Task: estimate the HSE06 result for the (100) surface of U2W [I4/mmm] (5.1 Å film).
Answer: density of states within about 0.2 eV of the Fermi level 1.246 states/eV per atom